Calculated properties

Ni1 Rh2 W1 (I4/mmm) by PET-OMat-S (machine-learned potential) -> volume 13.7 Å3/atom
Al1 Sc1 Zr1 (P3m1), (2+2) SL by MACE-MPA-0 (machine-learned potential) -> ΔEf -0.33 eV per atom